Computed values

amorphous HfO2 with 6.7 OH groups/nm², surface Hf atom (bonded to 6 O, and to N of the adsorbate; 1.4 Å below the adsorbate-free surface's top heavy atom) beside intact adsorbed Hf(NMe2)4, at a coverage of 0.84/nm²
functional: HSE06 ΔSCF on r2SCAN+rVV10 geometries
remark: its lab check passed, but had no case like this; one small patch, and a learned potential made the glass; its calibration, in a metal, may not carry over; at best metastable, as a reacted form is lower; a bond of the surface opens; less sure for a transition metal in a compound
Hf 4f7/2 binding energy (referenced to the vacuum level of the adsorbate-free surface, calibrated to one measured line): 21.14 eV

(101) face of alpha-cristobalite SiO2 carrying 4.9 hydroxyls per square nanometre as single silanols, Hf atom (in C10H12HfLaO3; bonded to 3 O, and to 2 O of the surface) of the adsorbed product of the step Hf-O-H* + LaCp3 → Hf-O-La(C5H5)2* + CpH (earlier: HfCl4 binds at O-H and loses Cl as HCl, then H2O replaces the grafted group's Cl with OH, releasing HCl (three times)), at a coverage of 0.61/nm²
functional: PBEsol ΔSCF on r2SCAN+rVV10 geometries
remark: its lab check passed, but had no case like this; its calibration, in a metal, may not carry over; the product may have lower forms; less sure, as electrons probably drifted into a level that the hole pulls down; less sure for a transition metal in a compound
Hf 4f7/2 binding energy (referenced to the vacuum level of the adsorbate-free surface, calibrated to one measured line): 22.15 eV